Computed values

CuScGeS4 (space group I-4) by PET-OMat-S (machine-learned potential) → GH 12.98 GPa, Hill-averaged Young's modulus 34.92 GPa, single-crystal elastic constant C11 50.36 GPa, single-crystal elastic constant C12 25.49 GPa, single-crystal elastic constant C13 34.90 GPa, single-crystal elastic constant C33 48.33 GPa
ZrNbAs2 (space group P-6m2) by DFT-HSE06 → formation energy -0.94 eV atom⁻¹
CaSiTeO6 (space group P-6c2), +4.5% uniaxial strain along [0001] by DFT-HSE06 → calculated band-gap energy 5.44 eV
Rb2H2Te (space group C2/c) by DFT (LDA) → formation energy -0.73 eV atom⁻¹
Hf2SiP3 (space group P-4m2) by rev-vdW-DF2 → N(E) within ~0.2 eV of EF 0.271 states/eV per atom
TaNb2TiN4 (space group P3m1) by SCAN → N(E) within ~0.2 eV of EF 0.333 states/eV per atom
Ba2Sr2Cu (space group P4/mmm) by PET-OMat-S (machine-learned potential) → V/N 49.6 Å³ per atom
2H-MoTe2 (space group P63/mmc), -0.5% uniaxial strain along [11-20] by PBEsol on HSE06 bands with spin–orbit coupling → μn (∥ stress, 300 K) 158.7 cm²/(V s), mean transverse electron mobility (⊥ to the loading axis, 300 K) 153.2 cm²/(V s), hole mobility at 300 K averaged over x, y and z 109.1 cm²/(V s), longitudinal hole mobility μh (along the stress, T = 300 K) 137.4 cm²/(V s), average μh normal to the stress axis at 300 K 94.87 cm²/(V s)
ordered CdSe0.125Te0.875 (space group P-4m2) by Stillinger-Weber (force field) → bulk modulus B0 44 GPa
Mo2GaC MAX phase (space group P63/mmc), uniaxial [1-100] strain of +1% by LAK → N(E) within ~0.2 eV of EF 0.519 states/eV per atom
FrAgF5 (space group C2/m) by HISS → N(E) within ~0.2 eV of EF 0.058 states/eV per atom
ordered ZnS0.4Se0.6 (space group Imm2) by DFT-r2SCAN → lowest zone-centre optic mode frequency (negative when imaginary) 56.44 cm-1, lattice thermal conductivity at 300 K, averaged over x, y and z 15.99 W m-1 K-1, average lattice thermal conductivity of the isotopically pure crystal at 300 K 16.71 W m-1 K-1
In2GaN2As (space group P3m1) by DFT-PBEsol → lowest zone-centre optic mode frequency (negative when imaginary) 55.55 cm-1
CdMg7S5Se3 (space group P3m1) by DFT-PBEsol → reciprocal of the direction-averaged inverse hole effective mass 0.722 m_e
cotunnite hafnium(IV) oxide (space group Pnma), uniaxial [010] strain of -3% by HSEsol → calculated direct band gap 4.507 eV [experiment: unstrained HfO2 (phase not stated): smallest direct gap = 5.9 eV]
Sc2Ir (space group I4/mmm) by DFT-r2SCAN → N(E) within ~0.2 eV of EF 0.792 states/eV per atom, Fermi-surface average of vF 3.467 10⁵ m/s, direction-averaged Drude plasma frequency 3.970 eV, ab-plane unscreened plasma frequency 2.983 eV, ωp ∥ c 5.430 eV, bulk resistivity × MFP, directional mean 13.33 10⁻¹⁶ Ω m²
Mg3HgSe2Te2 (space group R3m) by DFT-r2SCAN → reciprocal of the direction-averaged inverse hole effective mass 0.263 m_e
Nb2Mo4IrGa (space group Pm) by DFT-r2SCAN → N(E) within ~0.2 eV of EF 1.038 states/eV per atom
Ag3BiSe4 (space group C2/m) by LAK (remark: doubtful: it includes the strain energy of another functional's geometry) → formation energy -0.12 eV atom⁻¹
CsK3AuCl3 (space group Pm-3m) by DFT-PBEsol → average electron effective mass 0.60 m_e
As4O7 (space group P-1) by DFT-HSE06 → calculated direct band gap 4.200 eV, GH 20.63 GPa, Hill-averaged Young's modulus 48.15 GPa, Hill-averaged Poisson ratio 0.167, polycrystalline longitudinal elastic wave velocity vl 3.451 km/s, speed of sound (shear waves, polycrystal) 2.182 km/s
Be3PbS3Se (space group P3m1) by DFT-r2SCAN → reciprocal of the direction-averaged inverse hole effective mass 0.539 m_e
BaNiZn (space group P-6m2) by DFT-PBEsol → Debye temperature from elastic wave velocities 197.7 K
InAlB2P4 (space group Pmm2) by BLYP (remark: doubtful: it includes the strain energy of another functional's geometry) → formation energy -0.13 eV atom⁻¹
Ga2AlP2As (space group P3m1), biaxially strained by +3.6% in the (0001) plane, cell otherwise fixed by r2SCAN+D3(BJ) → strain-induced change in total energy 33.81 meV per atom, average in-plane normal stress (+ tensile, − compressive) 6.612 GPa
MoOBr2I2 (space group C2/m), -0.75% isotropic strain within the (001) plane by r2SCAN+rVV10 (remark: without LO-TO splitting) → highest Γ-point phonon frequency 486 cm-1
YVO4 (yttrium vanadate) (space group I41/amd) by TM → formation energy -3.09 eV atom⁻¹
CaWF6 (space group P312) by DFT-HSE06 → calculated band-gap energy 0.00 eV
ScGaAlN3 (space group Imm2), -3% isotropic strain within the (001) plane by DFT (LDA) → calculated direct band gap 1.460 eV
LaIr2Al2 (space group I4/mmm) by HISS+SOC → N(E) within ~0.2 eV of EF 0.425 states/eV per atom
Sn2PtS3Te3 (space group P3m1) by HSE12s → calculated band-gap energy 0.00 eV
Zr2VC (space group P-6m2), on the lattice of Zr2TiC by DFT-r2SCAN → nearest-neighbor distance averaged over all atoms 2.416 angstrom, average distance from the V site to its 3 nearest neighbors 2.087 angstrom